1. SrN [No. 12], (001) slab, t_film = 19.9 Å: BEEF-vdW electronic DOS in a window of about ±0.2 eV centered on the Fermi energy 0.630 states/eV per atom
2. Ta5Cu [No. 12], (110) slab, t_film = 12.8 Å: HSE06 electronic DOS in a window of about ±0.2 eV centered on the Fermi energy 0.712 states/eV per atom
3. TiMnSb [No. 129], (100) slab, t_film = 4.1 Å: r2SCAN electronic DOS in a window of about ±0.2 eV centered on the Fermi energy 1.036 states/eV per atom
4. TiFeCoGa [No. 216], (110) slab, t_film = 8.1 Å: PBEsol electronic DOS in a window of about ±0.2 eV centered on the Fermi energy 0.800 states/eV per atom, spin polarisation in the vicinity of the Fermi level -39.48 %, highest spin magnetic moment among all atomic sites 1.426 μB
5. BaPtGa [No. 198], (001) slab, t_film = 10.2 Å: PBEsol electronic DOS in a window of about ±0.2 eV centered on the Fermi energy 0.499 states/eV per atom
6. TiMnIrZn [No. 216], (110) slab, t_film = 8.5 Å: PBEsol electronic DOS in a window of about ±0.2 eV centered on the Fermi energy 0.750 states/eV per atom, spin polarisation in the vicinity of the Fermi level -43.71 %, highest spin magnetic moment among all atomic sites 3.466 μB
7. TaRh2Al, slab cut parallel to the (110) plane, with a thickness of about 10 Å: PBEsol electronic DOS in a window of about ±0.2 eV centered on the Fermi energy 0.684 states/eV per atom
8. Sc5SiTe4 [No. 87]: HSE12s electronic DOS in a window of about ±0.2 eV centered on the Fermi energy 0.512 states/eV per atom
9. ScNiC2 [P4/nmm], (100) surface, 6.7 Å film: PBEsol electronic DOS in a window of about ±0.2 eV centered on the Fermi energy 0.499 states/eV per atom
10. NbW, slab cut parallel to the (111) plane, with a thickness of about 7 Å: r2SCAN+SOC electronic DOS in a window of about ±0.2 eV centered on the Fermi energy 0.958 states/eV per atom
11. PtCu2 [No. 141], (001) slab, t_film = 5.6 Å: optB88-vdW electronic DOS in a window of about ±0.2 eV centered on the Fermi energy 0.664 states/eV per atom
12. InAl5 [No. 123], (110) slab, t_film = 4.2 Å: HSE03 (remark: doubtful) electronic DOS in a window of about ±0.2 eV centered on the Fermi energy 0.491 states/eV per atom
13. ZrCuGa [No. 62], (010) slab, t_film = 8.3 Å: LDA electronic DOS in a window of about ±0.2 eV centered on the Fermi energy 0.901 states/eV per atom
14. Zr2TiVC4 [No. 160], (11-20) slab, t_film = 4.7 Å: HSE06 electronic DOS in a window of about ±0.2 eV centered on the Fermi energy 0.250 states/eV per atom
15. Cu2Al, slab cut parallel to the (001) plane, with a thickness of about 11 Å: WC electronic DOS in a window of about ±0.2 eV centered on the Fermi energy 0.267 states/eV per atom
16. Pt5Ge2 [No. 15], (110) slab, t_film = 9.9 Å: HSE06 electronic DOS in a window of about ±0.2 eV centered on the Fermi energy 0.389 states/eV per atom
17. Zr2MoB6 [No. 191], (10-10) slab, t_film = 18.6 Å: PBEsol electronic DOS in a window of about ±0.2 eV centered on the Fermi energy 0.406 states/eV per atom
18. U2Co2Al [No. 127], (100) slab, t_film = 7.0 Å: LDA electronic DOS in a window of about ±0.2 eV centered on the Fermi energy 2.266 states/eV per atom, spin polarisation in the vicinity of the Fermi level 49.70 %, highest spin magnetic moment among all atomic sites 1.655 μB
19. ZrCuSiP [P4/nmm]: r2SCAN electronic DOS in a window of about ±0.2 eV centered on the Fermi energy 0.151 states/eV per atom
20. VCr [No. 65], (010) slab, t_film = 10.4 Å: mBEEF electronic DOS in a window of about ±0.2 eV centered on the Fermi energy 0.948 states/eV per atom
21. Zr2PdH2 [No. 139]: r2SCAN+D3(BJ)-ATM electronic DOS in a window of about ±0.2 eV centered on the Fermi energy 0.639 states/eV per atom
22. Ta2Si [No. 62], (100) slab, t_film = 10.1 Å: HSE12s electronic DOS in a window of about ±0.2 eV centered on the Fermi energy 0.444 states/eV per atom
23. Mg4Sc5Al [No. 123], (110) slab, t_film = 7.4 Å: HISS electronic DOS in a window of about ±0.2 eV centered on the Fermi energy 0.886 states/eV per atom
24. SrPdCuAsSb [P4/nmm], (100) surface, 4.5 Å film: PBEsol (remark: doubtful) electronic DOS in a window of about ±0.2 eV centered on the Fermi energy 0.436 states/eV per atom
25. Ba4IrCuZn2 [No. 187], (11-20) slab, t_film = 8.9 Å: PBEsol electronic DOS in a window of about ±0.2 eV centered on the Fermi energy 0.861 states/eV per atom
26. BaRhPdSb2, (100) film, about 9 Å thick (on the ordered crystal's own axes), with Co for the outermost Rh: r2SCAN electronic DOS in a window of about ±0.2 eV centered on the Fermi energy 0.533 states/eV per atom, spin polarisation in the vicinity of the Fermi level -6.07 %, highest spin magnetic moment among all atomic sites 1.558 μB
27. Pt8Ag [No. 162]: r2SCAN+rVV10 electronic DOS in a window of about ±0.2 eV centered on the Fermi energy 1.381 states/eV per atom
28. Ti2W2CN [No. 119], (100) slab, t_film = 6.3 Å: HSE06 electronic DOS in a window of about ±0.2 eV centered on the Fermi energy 0.382 states/eV per atom
29. NbNi8, slab cut parallel to the (100) plane, thickness ≈ 11 Å, indexed as {110} in the underlying cubic cell: PBEsol electronic DOS in a window of about ±0.2 eV centered on the Fermi energy 1.435 states/eV per atom, spin polarisation in the vicinity of the Fermi level -49.01 %, highest spin magnetic moment among all atomic sites 0.612 μB
30. BaGaAl [No. 187], (11-20) slab, t_film = 17.7 Å: vdW-DF-C09 electronic DOS in a window of about ±0.2 eV centered on the Fermi energy 0.681 states/eV per atom
31. LaPdCuSn2 [P4/nmm], (100) surface, 6.7 Å film: HISS electronic DOS in a window of about ±0.2 eV centered on the Fermi energy 0.578 states/eV per atom
32. V3Ru [No. 63], (001) slab, t_film = 8.4 Å: r2SCAN+SOC electronic DOS in a window of about ±0.2 eV centered on the Fermi energy 0.997 states/eV per atom